Simulation summary

According to r²SCAN, an O vacancy with added H near the interface of Si4O5N2 on Si(001) (4.7 Å into the amorphous Si4O5N2 from interface 1) (remark: one site in one model; shallow levels aren't counted) has a ground-state charge state in the p-type limit (EF at the Si VBM) of 1 e and an equilibrium charge state at EF = EC in Si of 0.00 e. According to HISS, N on Si's site near the interface of SiO2 on Si(001) (model 3) (in the silicon, 3.9 Å away from interface 1) (remark: one site in one model; shallow levels aren't counted) has a ground-state charge state in the p-type limit (EF at the Si VBM) of 1 e and an equilibrium charge state at EF = EC in Si of -1 e. At the HISS level, V_O+H near the interface of the HfO2/SiO2/Si(001) stack (model 2) (0.8 Å into amorphous SiO2 from interface 1, the upper Si(001) face against SiO2) (remark: one site in one model; shallow levels aren't counted; the passivant doesn't stay bonded at the defect; its depth differs with its charge) shows a ground-state charge state in the p-type limit (EF at the Si VBM) of 1 e and an equilibrium charge state at EF = EC in Si of -1 e. According to r²SCAN, interstitial hydrogen near the interfaces of a Hf0.5Zr0.5O2/SiO2 bilayer dielectric on Si(001) (amorphous SiO2 side, 0.7 Å from Si/SiO2 interface 1 at the upper Si(001) face, +1 charge state bonded to 2 Si, -1 state to 1 Si) (remark: one site in one model; shallow levels aren't counted; its depth differs with its charge) has a ground-state charge state in the p-type limit (EF at the Si VBM) of 1 e and an equilibrium charge state at EF = EC in Si of -1 e. At the TASK level, a Si vacancy near the Si2N2O/Si(001) interface (2.3 Å into the Si from interface 1, at a site bonded to 4 Si) (remark: one site in one model; shallow levels aren't counted; a nearby site is lower; a lower state of another sort isn't counted; includes a wider rearrangement of the stack) shows a ground-state charge state in the p-type limit (EF at the Si VBM) of 1 e and an equilibrium charge state at EF = EC in Si of 0.00 e. At the HISS level, the F-decorated N vacancy close to the interface of Si3N4 on Si(001) (depth in a-Si3N4 = 0.3 Å, relative to interface 1) (remark: one site in one model; shallow levels aren't counted; the defect moves or rebonds away from this site; includes a wider rearrangement of the stack; its depth differs with its charge) shows a ground-state charge state in the p-type limit (EF at the Si VBM) of 2 e and an equilibrium charge state at EF = EC in Si of 0.00 e.